DFT results

With LDA, we obtain for NaLiH4O2Cl2 [Cmcm] (remark: doubtful: it includes the strain energy of another functional's geometry) an energy of mixing ΔE<sub>mix</sub> (reference states: LiH<sub>2</sub>OCl and NaH<sub>2</sub>OCl, both in space group Cmcm) of 4.910 meV atom⁻¹.